According to r²SCAN, YLaO4 (Cm) has a mean La-site bond distance (CN = 7) of 2.475 Å. At the HSE06 level, La3YO8 (Cm) shows a mean La-site bond distance (CN = 7) of 2.484 Å. At the r²SCAN level, ZnAuLa2 (Pm) shows a mean La-site bond distance (CN = 7) of 3.210 Å.